First-principles data

compound & space group & functional & harmonic mean of the directional hole effective masses [mₑ] \\
\hline
Ca$_2$GeS$_4$ & P2$_1$/m & DFT-LDA & 0.654 \\